First-principles data

## La2SiBr2 [R-3m]
rVV10 results
lowest zone-center optical phonon frequency (negative if imaginary): 64.65 1/cm

## MoCu8 [I4/mmm]
r²SCAN results
D(E) averaged from about 0.2 eV below to about 0.2 eV above E_F: 0.458 states/eV per atom